Calculated properties

Task: estimate the DFT-HSE06 result for aluminium tantalate (AlTaO4) [No. 8] (Cm ordered phase, 50% dissimilar pairs) (remark: doubtful: it includes the strain energy of another functional's geometry).
Answer: relative energy vs. Cmc21 ordering -41.50 meV atom⁻¹